First-principles data

Crystal, Symmetry, Case, Theory, Calculated bandgap [eV], expt.
Ca₂PI, No. 166, -, HSE06@PBE, 2.43, -
Rb₃Sb, No. 225, constrained to the K₃Sb lattice, PBEsol, 0.91, "unstrained Rb3Sb (β, Fm-3m): band gap 1.0 eV"
SrMg₂N₂, No. 164, constrained to the CaMg₂N₂ lattice, PBE, 2.14, -
CoCuGa₂, No. 225, constrained to the CoCuAl₂ lattice, PBE, 0.00, -